Calculated properties

Mg3CdZn2Te6 (space group Pm) by DFT-PBE => calculated Eg (direct) 1.181 eV